First-principles data

compound & space group & system & method & density of states within about 0.4 eV of the Fermi level [states/eV per atom] \\
\hline
Ca2PtGe2 & C2/m & neutral Pt vacancy, 30-atom cell & GGA-PBEsol & 0.441 \\